Calculated properties

HSE06 hybrid DFT gives KYS2 (R-3m, #166) a theoretical smallest direct gap of 4.134 eV.
HSE06 hybrid DFT predicts that ZrSSe (P3m1, #156) has a theoretical smallest direct gap of 1.956 eV.